Within DFT (PBEsol), the band of the antisymmetric Si-O stretch of O bonded to two Si (one mode per cell) at the reacting site after the step O-H* + SiMe3(NEt2) → O-SiMe2(NEt2)* + CH4 on α-cristobalite SiO$_2$(101) surface with 4.9 single silanol groups per nm² (A$_{cell}$ = 1.6 nm²) (remark: not checked against measurements; the product may have lower forms; rough, from few k-points) is found to have an infrared intensity (per cell, summed over both in-plane directions) of 150 km/mol.